Calculated properties

According to r2SCAN-D4//PBE0-D3(BJ), the gas-phase reaction Al(dmap)(CH3)2 → Al(CH3N(CH2)CH2CH(CH3)O)(CH3) + CH4 (dmap: 1-dimethylamino-2-propoxide) (remark: not checked against measurements) has a reaction enthalpy Δ_rH at T = 298 K of 100.4 kJ/mol.

According to PBE0-D3(BJ), the gas-phase reaction Cu(hfac)(vtms) + HF → CuF(vtms) + Hhfac (hfac: hexafluoroacetylacetonato, vtms: vinyltrimethylsilane) (remark: not checked against measurements) has a reaction enthalpy ΔH_r at T = 298 K of 89.1 kJ/mol and a ΔS_rxn at 298 K and 1 bar of 58 J/(mol K).